When ZrSnTi<sub>2</sub>Te<sub>8</sub> (C2/m) is calculated with HSE06+D3(BJ) (remark: doubtful: the cell and its end members may not have kept one structure), the ZrTiTe<sub>4</sub>–SnTiTe<sub>4</sub> mixing energy (P2/m endmembers as reference) is 28.08 meV atom⁻¹.